First-principles data

r²SCAN run on BaAg2GeSSe3 [P1], uniaxial [100] strain of +1% finished: elastic strain energy = 0.324 meV per atom, σ (uniaxial, tension positive) = 0.399 GPa
r²SCAN run on AcZn2VN4 [I-42m], +1% uniaxial strain along [001] finished: elastic strain energy = 0.319 meV per atom, σ (uniaxial, tension positive) = 0.761 GPa
PBEsol run on MgCd2S2Se [I-4m2], (001) biaxial strain, ε = +0.8% finished: elastic strain energy = 0.375 meV per atom, average in-plane stress (σ_xx + σ_yy)/2 (tensile > 0) = 0.350 GPa
r²SCAN run on MgLa2SnO6 [R-3], +2.4% uniaxial strain along [0001] finished: elastic strain energy = 4.795 meV per atom, σ (uniaxial, tension positive) = 4.901 GPa
MACE-MPA-0+D3(BJ) (machine-learned potential) run on ThSe2Cl2 [C2/m], +3% biaxial strain in the (001) plane, other dimensions held finished: elastic strain energy = 12.34 meV per atom, average in-plane stress (σ_xx + σ_yy)/2 (tensile > 0) = 2.148 GPa
MACE-MPA-0 (machine-learned potential) run on La2TiNbGe2 [P-4m2], (001) biaxial strain, ε = +2% finished: elastic strain energy = 6.485 meV per atom, average in-plane stress (σ_xx + σ_yy)/2 (tensile > 0) = 2.188 GPa
MACE-MPA-0 (machine-learned potential) run on Sn3Pb5O12 [P1], (001) biaxial strain, ε = -0.5% finished: elastic strain energy = 0.363 meV per atom, average in-plane stress (σ_xx + σ_yy)/2 (tensile > 0) = -0.748 GPa
PBEsol run on Al6P2AsSb3 [P3m1], (11-20) biaxial strain, ε = +1.5% finished: elastic strain energy = 4.574 meV per atom, average in-plane stress (σ_xx + σ_yy)/2 (tensile > 0) = 1.938 GPa
HSE06 run on Heusler MnCo2Sn, uniaxial [110] strain of -3% (remark: doubtful) finished: elastic strain energy = 8.053 meV per atom, σ (uniaxial, tension positive) = -5.317 GPa
PBEsol run on BeZnTe2 [R3m], (0001) biaxial strain, ε = +1.2% finished: elastic strain energy = 2.200 meV per atom, average in-plane stress (σ_xx + σ_yy)/2 (tensile > 0) = 1.347 GPa
PBEsol run on ZnTe, +2.25% biaxial strain parallel to (111), zero out-of-plane strain finished: elastic strain energy = 9.662 meV per atom, average in-plane stress (σ_xx + σ_yy)/2 (tensile > 0) = 2.463 GPa
LDA run on tetragonal Cu2CdGeSe4, (001) biaxial strain, ε = -1.2% finished: elastic strain energy = 1.526 meV per atom, average in-plane stress (σ_xx + σ_yy)/2 (tensile > 0) = -0.912 GPa
SevenNet-0 (machine-learned potential) run on La2FeAlO6 [I4/m], +3% biaxial strain parallel to (001), zero out-of-plane strain (remark: not the ground state) finished: elastic strain energy = 21.75 meV per atom, average in-plane stress (σ_xx + σ_yy)/2 (tensile > 0) = 9.279 GPa
r²SCAN run on CsZnTlF4 [I4mm], uniaxial [001] strain of +1% finished: elastic strain energy = 0.196 meV per atom, σ (uniaxial, tension positive) = 0.321 GPa
rVV10 run on Sc2SiGeSe6 [R3], (0001) biaxial strain, ε = -4.5% finished: elastic strain energy = 38.18 meV per atom, average in-plane stress (σ_xx + σ_yy)/2 (tensile > 0) = -5.736 GPa
PBEsol run on Rb2Ca2SbBi [P4mm], uniaxial [100] strain of +3%, laterally clamped finished: elastic strain energy = 4.121 meV per atom, σ (uniaxial, tension positive) = 1.068 GPa
PBEsol run on HfZrTi2Ni4Ge4 [Pm], +2.25% [010]/[001] shear strain finished: elastic strain energy = 2.182 meV per atom, shearing stress = 2.007 GPa
bond-order (force field) run on wurtzite CdSe, uniaxial [11-20] strain of -0.75% finished: elastic strain energy = 0.295 meV per atom, σ (uniaxial, tension positive) = -0.475 GPa
PBEsol run on In3AlP2As2 [Amm2], uniaxial [001] strain of +1% finished: elastic strain energy = 0.454 meV per atom, σ (uniaxial, tension positive) = 0.581 GPa
r2SCAN+D3(BJ)-ATM run on HgZnCdSe3 [Cc], uniaxial [010] strain of +1% finished: elastic strain energy = 0.425 meV per atom, σ (uniaxial, tension positive) = 0.515 GPa
r²SCAN run on delafossite AgAlO2 [R-3m], +3% shear strain between [0001] and [11-20] finished: elastic strain energy = 0.539 meV per atom, shearing stress = 0.525 GPa
r²SCAN run on WCo [Pmma], +1.5% biaxial strain parallel to (001), zero out-of-plane strain (remark: doubtful) finished: elastic strain energy = 12.58 meV per atom
PET-OMAD-S (machine-learned potential) run on In6NP2As3 [P3m1], (0001) biaxial strain, ε = -2% finished: elastic strain energy = 7.825 meV per atom, average in-plane stress (σ_xx + σ_yy)/2 (tensile > 0) = -2.570 GPa
r²SCAN run on CsNaSeF6 [P312], (0001) biaxial strain, ε = +2% finished: elastic strain energy = 1.863 meV per atom, average in-plane stress (σ_xx + σ_yy)/2 (tensile > 0) = 0.727 GPa